Computed values

CsRbO2 [Imm2]
functional: GGA-PBEsol
lowest optical phonon at the zone centre (negative if imaginary): 77.94 cm⁻¹

rock-salt TiN [Fm-3m]
functional: GGA-PBEsol
density of states within about 0.2 eV of the Fermi level: 0.404 states/eV per atom
mean Fermi velocity: 7.307 10⁵ m/s

CoFe5(010) [Cmmm, #65], film 8.0 angstroms in thickness
functional: r²SCAN
work function: 4.92 eV

orthorhombic cobalt ditelluride(001), film 7.8 angstroms in thickness
functional: GGA-PBE
surface energy: 0.54 J/m²